PBEsol run on tetragonal Fe5Ga2Al (I4/mmm) finished: density of states within about 0.4 eV of the Fermi level = 1.128 states/eV per atom, spin polarisation near the Fermi level = -33.48 %, shear modulus (Hill average) = 72.84 GPa, Young's modulus (Hill average) = 192.7 GPa, elastic constant C11 = 330.1 GPa, elastic constant C12 = 38.69 GPa
r2SCAN+SOC run on cubic CaLaPdCu (F-43m), substitutional Sr impurity at the La site, 1-in-8 replacement finished: density of states within about 0.4 eV of the Fermi level = 0.604 states/eV per atom
PBEsol run on monoclinic La4Ni3Pt3Mn2Si8 (C2) finished: density of states within about 0.4 eV of the Fermi level = 0.567 states/eV per atom, spin polarisation near the Fermi level = -0.74 %, largest spin moment on one atom = 2.553 μB, energy of mixing from La2Ni3MnSi4 and La2Pt3MnSi4 in the P-4m2 structure = -4.684 meV/atom
HISS run on TiPd14Sn (P4/mmm), neutral Ti-on-Pd antisite (site 3 of 5), 32-atom cell finished: density of states within about 0.4 eV of the Fermi level = 0.425 states/eV per atom
LDA run on VCo3 (Pm-3m), Au substituting for Co, 1 in 24 finished: density of states within about 0.4 eV of the Fermi level = 1.010 states/eV per atom
HLE17 run on monoclinic Pd2Au8Ag (C2/m) finished: density of states within about 0.4 eV of the Fermi level = 0.260 states/eV per atom
HSE06 run on monoclinic LuWO4 (P2/c), substitutional Nb impurity at the W site, 1-in-4 replacement finished: density of states within about 0.4 eV of the Fermi level = 0.177 states/eV per atom
SCAN run on cubic Ti4C3N (Pm-3m), substitutional S impurity at the N site, 1-in-4 replacement finished: density of states within about 0.4 eV of the Fermi level = 0.253 states/eV per atom
PBEsol run on WAlC2 (P3m1), neutral Al-on-C antisite (next to 1 Al and 3 W), 36-atom cell finished: density of states within about 0.4 eV of the Fermi level = 0.332 states/eV per atom
HSE06 run on orthorhombic CoNi3Cu2Al6 (Amm2) finished: density of states within about 0.4 eV of the Fermi level = 0.274 states/eV per atom
PBEsol run on CrWN2 (Cm), Co substituting for Cr, 1 in 8 finished: density of states within about 0.4 eV of the Fermi level = 0.433 states/eV per atom, spin polarisation near the Fermi level = 4.92 %, net spin moment of the cell = 1.098 μB, largest spin moment on one atom = 2.139 μB
r2SCAN+SOC run on ScPdNiGa (F-43m), Hf substituting for Sc, 1 in 8 finished: density of states within about 0.4 eV of the Fermi level = 0.559 states/eV per atom